Simulation summary

With r²SCAN with spin-orbit coupling, we obtain for rhombohedral InBiTeSe2 [R3m, #160] a fraction of the CBM spin texture along a single axis (r2SCAN) of 89 %, a spin splitting at the bottom of the conduction band with the r2SCAN meta-GGA of 191 meV, a valence-band-edge spin splitting calculated with r²SCAN of 136 meV, a r2SCAN k-linear spin-splitting coefficient at the CBM of 1.23 eV Å and a valley splitting energy at the top of the valence band with the r2SCAN meta-GGA of 0.000 meV. Calculations on rhombohedral TlSb2O3I [R3, #146] with r²SCAN with spin-orbit coupling yield a fraction of the CBM spin texture along a single axis (r2SCAN) of 100 %, a spin splitting at the bottom of the conduction band with the r2SCAN meta-GGA of 334 meV, a proportion of spin along one axis at the top of the valence band (r2SCAN meta-GGA) of 50 %, a valence-band-edge spin splitting calculated with r²SCAN of 5 meV and a r2SCAN k-linear spin-splitting coefficient at the CBM of 1.22 eV Å. With r²SCAN with spin-orbit coupling, we obtain for monoclinic YSbO2I2 [Cm, #8] a fraction of the CBM spin texture along a single axis (r2SCAN) of 58 %, a spin splitting at the bottom of the conduction band with the r2SCAN meta-GGA of 23 meV, a valence-band-edge spin splitting calculated with r²SCAN of 177 meV, a r2SCAN k-linear spin-splitting coefficient at the CBM of 0.48 eV Å and a valley splitting energy at the top of the valence band with the r2SCAN meta-GGA of 177 meV. With r²SCAN with spin-orbit coupling, we obtain for monoclinic CH3NH3SnI3 [Pm, #6] a fraction of the CBM spin texture along a single axis (r2SCAN) of 76 %, a spin splitting at the bottom of the conduction band with the r2SCAN meta-GGA of 47 meV, a spin-orbit split-off energy Δ_SO of the conduction band in r2SCAN of 0.446 eV, a proportion of spin along one axis at the top of the valence band (r2SCAN meta-GGA) of 92 % and a valence-band-edge spin splitting calculated with r²SCAN of 10 meV. With r²SCAN with spin-orbit coupling, we obtain for tetragonal HfRb4S4 [I-42m, #121] a fraction of the CBM spin texture along a single axis (r2SCAN) of 50 %, a spin splitting at the bottom of the conduction band with the r2SCAN meta-GGA of 0.000 meV, a valence-band-edge spin splitting calculated with r²SCAN of 0.000 meV, a Rashba parameter at the conduction band minimum (r2SCAN) of 0.05 eV Å and a r2SCAN-calculated Rashba SOC parameter α of the VB edge of 0.02 eV Å.